Formula	Space group	Case	Functional	Density of electronic states g(E) within roughly 0.2 eV on either side of the Fermi level [states/eV per atom]
Pd4Ti(110) surface	I4/m	13.1 Å slab	HSE06	0.621
PdPtSi2	Pmc2_1	-	r2SCAN	0.234